First-principles data

r2SCAN meta-GGA gives a neutral barium antisite on the magnesium site (Ba_Mg) in Ba-Mg-Al compound Ba2Mg3Al (R-3m) (24-site supercell) a mean radial displacement of the defect's first coordination shell (positive outward) of 0.237 Å and a largest host-atom relaxation distance of 0.348 Å.
PET-MAD-S 1.6 (machine-learned potential) gives Ba4IrRh3Sb4F4 (I-42m) a G_Hill of 20.64 GPa, a Young's modulus (Voigt–Reuss–Hill average) of 54.96 GPa, a maximum zone-centre vibrational frequency of the computational cell of 277.9 1/cm, a BaRhSbF–BaIrSbF mixing energy (P4/nmm endmembers as reference) of -2.127 meV atom⁻¹, a Poisson's ratio from the Hill-averaged bulk and shear moduli of 0.331 and a longitudinal sound velocity v_l (polycrystalline) of 3.341 km s⁻¹.
r2SCAN meta-GGA gives a neutral missing oxygen atom (v_O) (2-fold site) in ordered K0.5Na0.5TaO3 (Amm2) (40-site supercell) (remark: doubtful: the moment doesn't fit the electron count, so bands are partly filled on this k-mesh) a total spin moment per cell of 1.445 μ_B and a maximum atom-resolved spin moment of 0.070 μ_B.
r2SCAN+rVV10 predicts that Co16Ga15Ni (Fm-3m) has an average DOS within approximately ±0.4 eV of the Fermi level of 0.583 states/eV per atom.
BEEF-vdW gives silver-site lead (Pb_Ag) (next to 2 Ag, 6 Ca and 1 Sr) in ordered Sr0.25Ca0.75Ag (Pmm2) (site fraction 1/16) an average DOS within approximately ±0.4 eV of the Fermi level of 0.570 states/eV per atom.
r2SCAN meta-GGA predicts that selenium-site arsenic (As_Se) (site 2 of 3) in mercury zinc selenide (HgZn2Se3) (Cc) (site fraction 1/18) has an a-axis length of 7.110 Å, a b-axis lattice constant of 12.40 Å, a cell parameter along the c axis of 7.109 Å, an average distance from the impurity site to the 4 nearest atoms of 2.434 Å and a relative change in volume per atom of -0.231 %.
HSE06 hybrid DFT gives Sn substituting for Ti (7-fold site) in Ti3B4 (C2/m) (1 in 15) a ΔE_sub of 4.01 eV.
HSE06 hybrid DFT gives P substituting for Bi in Hf6VBi2 (P31m) (1 in 6) a ΔE_sub of -1.69 eV.
r2SCAN+D4 predicts that the (10-11) surface plane of Ag-Al compound Ag2Al3 (R-3m) (t_film = 7.6 Å) (remark: doubtful: it includes the strain energy of another functional's geometry) has a surface energy of 1.17 J/m2.
TM predicts that the Mg-In-Bi compound MgIn2Bi (P4/mmm) (remark: doubtful) has an average DOS within approximately ±0.4 eV of the Fermi level of 0.465 states/eV per atom.
HLE16 gives oxygen-site chlorine (Cl_O) (site 1 of 3) in a sheet of SnI2O6F2 (site fraction 1/18) (remark: doubtful) an EA of 7.08 eV.
DFT (PBEsol) predicts that IrCu2Al9 (P4/mmm) has an average DOS within approximately ±0.4 eV of the Fermi level of 0.336 states/eV per atom.
MACE-MPA-0+D3(BJ) (machine-learned potential) predicts that germanium-site gallium (Ga_Ge) (6-fold site) in monoclinic CaGe2O5 (site fraction 1/8) has a ΔE_sub of 0.77 eV.
DFT (PBEsol) gives niobium nickel silicide (NbNi2Si2) (I4/mmm) an average DOS within approximately ±0.4 eV of the Fermi level of 0.580 states/eV per atom.
DFT (PBEsol) gives a neutral missing niobium atom (v_Nb) (site 3 of 3) in zirconium niobium nitride (ZrNb5N6) (P-6m2) (48-site supercell) an average DOS within approximately ±0.4 eV of the Fermi level of 0.292 states/eV per atom.
HSE06 hybrid DFT gives platinum-site iron (Fe_Pt) (4-fold site) in Sr-Ir-Pt-Al compound Sr2IrPt3Al4 (C222) (site fraction 1/9) an average DOS within approximately ±0.4 eV of the Fermi level of 0.358 states/eV per atom, a spin polarization P close to the Fermi level of 1.52 %, a total spin moment per cell of 2.254 μ_B and a maximum atom-resolved spin moment of 2.740 μ_B.
BEEF-vdW gives Ba3Fe3Si2TaO14 (P321) (remark: not the ground state) a maximum atom-resolved spin moment of 3.921 μ_B.
N12 predicts that RuOsPO5 (C2/c) (remark: doubtful: it includes the strain energy of another functional's geometry) has an Os2PO5–Ru2PO5 mixing energy (I41/amd endmembers as reference) of -6.380 meV atom⁻¹.
TM predicts that a neutral oxygen interstitial defect (O_i) in ordered Cs0.75Rb0.25Br (I4/mmm) (pure-element reservoirs, 32-atom supercell) (remark: doubtful: it includes the strain energy of another functional's geometry) has an E_f of 0.93 eV.
r2SCAN-L predicts that the Ag-Au-Sn compound Ag9AuSn4 (P1) (widely separated impurity pair) has an average DOS within approximately ±0.4 eV of the Fermi level of 0.312 states/eV per atom.
r2SCAN meta-GGA predicts that a neutral palladium antisite on the aluminum site (Pd_Al) (13-fold site) in Pd-Al compound Pd5Al6 (C2/m) (33-atom host supercell, Al-rich regime) has an E_f of 2.55 eV.
r2SCAN meta-GGA gives a neutral missing fluorine atom (v_F) in sodium iridium fluoride (Na2IrF6) (P-31m) (27-site supercell) a total spin moment per cell of 2 μ_B and a maximum atom-resolved spin moment of 0.552 μ_B.
r2SCAN meta-GGA gives a neutral missing lanthanum atom (v_La) in lanthanum palladium zinc oxide (La2PdZnO6) (R-3) (30-site supercell) a computed electronic gap between occupied and empty levels of 0.131 eV.
DFT (PBEsol) predicts that platinum-site zinc (Zn_Pt) in Ti-Rh-Pt compound Ti3Rh2Pt2 (C2/m) (site fraction 1/8) has a ΔE_sub of 1.10 eV.